With EAM (force field), we obtain for Ti2Ag5 (I4/mmm) a volume per atom of 17 Å^3/atom. Calculations on Nb replacing Zr (Nb_Zr) in HfZr2TiSi8 (Amm2, no. 38) (site fraction 1/8) with GGA-PBEsol yield a density of electronic states g(E) within roughly 0.4 eV on either side of the Fermi level of 0.296 states/eV per atom. With r²SCAN, we obtain for Ti3Ru2Rh (P4/mmm, no. 123) a calculated energy gap of 0.0 eV. With vdW-DF-cx, we obtain for Cu replacing Si (Cu_Si) in La2Ni2GeSi (P4mm, no. 99) (site fraction 1/4) (remark: doubtful: it includes the strain energy of another functional's geometry) an energy of substitution of 1.7 eV. With vdW-DF-C09, we obtain for the (110) facet of Rh4Co (I4/m, no. 87) (12.5 Å thick film) a total magnetic moment per atom of 0.5 μB/atom. Calculations on Fe replacing Mo (Fe_Mo) in wolframite-type magnesium molybdate (site fraction 1/4) with r²SCAN (remark: doubtful) yield an energy of substitution of 6.4 eV. Calculations on the (100) facet of Nb4Pt (Fmmm, no. 69) (6.9 Å thick film) with HSE yield a density of electronic states g(E) within roughly 0.2 eV on either side of the Fermi level of 0.972 states/eV per atom. Calculations on Mn replacing Ta (Mn_Ta) (site 3 of 3) in HfTa5C6 (C2/m, no. 12) (site fraction 1/15) with HISS yield a density of electronic states g(E) within roughly 0.4 eV on either side of the Fermi level of 0.201 states/eV per atom, a spin polarization near EF of 0.73 %, a net spin magnetisation per cell of 4.312 μB and a maximum spin magnetic moment on a single atom of 4.162 μB.